DFT results

Li₆LaSb₃ [R3̄m, rhombohedral]; r2SCAN meta-GGA; shear modulus 31 GPa; Young's modulus 73 GPa
LiSbS₂ [C2/m, monoclinic]; r2SCAN+D4; shear modulus 15 GPa; Young's modulus 39 GPa
CaNb₃O₆ [P6₃22, hexagonal]; r2SCAN meta-GGA; shear modulus 74 GPa; Young's modulus 188 GPa
MnCo₇As₂₃S [P1, triclinic]; r2SCAN meta-GGA; shear modulus 93 GPa; Young's modulus 219 GPa
ilmenite-type cobalt titanate; r2SCAN+U; shear modulus 77 GPa; Young's modulus 204 GPa
K₂NiS₂ [Immm, orthorhombic]; r2SCAN meta-GGA; shear modulus 21 GPa; Young's modulus 54 GPa
CsRh₄Ge₃ [P4/nmm, tetragonal]; r2SCAN+rVV10; shear modulus 30 GPa; Young's modulus 77 GPa
ScTi₃N₂ [P6₃/mmc, hexagonal]; r2SCAN meta-GGA; shear modulus 95 GPa; Young's modulus 240 GPa
Ba₅Ge₂Te₂ [Cmce, orthorhombic]; r2SCAN meta-GGA; shear modulus 17 GPa; Young's modulus 44 GPa
ordered PtSn₀.₅Ge₀.₅ [P6̄m2, hexagonal]; r2SCAN meta-GGA; shear modulus 39 GPa; Young's modulus 107 GPa
CoRuP₂ [P2₁/m, monoclinic]; r2SCAN meta-GGA; shear modulus 108 GPa; Young's modulus 276 GPa
Li₂Ti₂Ge₂O₉ [P3̄c1, trigonal]; r2SCAN meta-GGA; shear modulus 56 GPa; Young's modulus 146 GPa
CuVO₄ [Imma, orthorhombic]; r2SCAN meta-GGA; shear modulus 49 GPa; Young's modulus 126 GPa
Y₂FeGaO₆ [P31m, trigonal]; r2SCAN meta-GGA; shear modulus 77 GPa; Young's modulus 200 GPa
Sr₂ZnSi [P2₁/m, monoclinic]; r2SCAN meta-GGA; shear modulus 25 GPa; Young's modulus 60 GPa
TlSnSbO₆ [P312, trigonal]; r2SCAN meta-GGA; shear modulus 59 GPa; Young's modulus 155 GPa
Ti₂Al₂C [P3̄m1, trigonal]; r2SCAN+rVV10; shear modulus 100 GPa; Young's modulus 239 GPa
Bi₄Se [R3̄m, rhombohedral]; r2SCAN+D4; shear modulus 14 GPa; Young's modulus 36 GPa
TiRuIrGa [F4̄3m, cubic]; r2SCAN meta-GGA; shear modulus 134 GPa; Young's modulus 340 GPa
Mo₄Co₃ [P6/mmm, hexagonal]; r2SCAN meta-GGA; shear modulus 94 GPa; Young's modulus 250 GPa
NaCa₂Mn₂(AsO₄)₃ [I4₁/acd, tetragonal]; r2SCAN+U; shear modulus 47 GPa; Young's modulus 123 GPa
YPdGa [Pnma]; r2SCAN meta-GGA; shear modulus 27 GPa; Young's modulus 74 GPa
K5Tl(CN2)3 [P1]; r2SCAN meta-GGA; shear modulus 12 GPa; Young's modulus 31 GPa
NaHoSnGeTe₄ [P2/m, monoclinic]; r2SCAN+rVV10; shear modulus 21 GPa; Young's modulus 51 GPa
samarium tantalum oxynitride [P2₁2₁2₁, orthorhombic]; r2SCAN meta-GGA; shear modulus 118 GPa; Young's modulus 298 GPa
Zr₂CN [P6₃/mmc, hexagonal]; r2SCAN meta-GGA; shear modulus 126 GPa; Young's modulus 320 GPa
LaAsS [Pnma, orthorhombic]; r2SCAN+rVV10; shear modulus 50 GPa; Young's modulus 124 GPa
MgZn₃As₃ [Imm2, orthorhombic]; r2SCAN meta-GGA; shear modulus 27 GPa; Young's modulus 70 GPa
titanium dioxide [C2/m, monoclinic]; r2SCAN meta-GGA; shear modulus 68 GPa; Young's modulus 181 GPa; vs experiment: TiO2 (rutile, P42/mnm): shear modulus 112.4 GPa (298 K, isotropic average); TiO2 (tetragonal): Young's modulus 287 GPa (polycrystal, 293 K)
BiInSe₂ [P2₁/m, monoclinic]; r2SCAN+rVV10; shear modulus 14 GPa; Young's modulus 35 GPa
calcium hexafluorosilicate [P1̄, triclinic]; r2SCAN meta-GGA; shear modulus 22 GPa; Young's modulus 58 GPa
niobium phosphide [I4₁md, tetragonal]; r2SCAN meta-GGA; shear modulus 117 GPa; Young's modulus 292 GPa